Simulation summary

- monoclinic MoTiV2Si4 (Pm): r2SCAN mass per unit volume 5.430 g/cm^3, mean NN distance 2.441 angstrom, lattice parameter a 4.813 angstrom, cell parameter along the b axis 3.723 angstrom, lattice parameter c 6.111 angstrom, cell angle beta (conventional cell) 90.53 degrees
- rhombohedral MgPb4S5 (R-3m), at 1 GPa: LDA calculated band gap 0.00 eV